Calculated properties

ZnBeTe2 (I-42d) by an optimally tuned hybrid with spin-orbit coupling => calculated energy gap 2.9 eV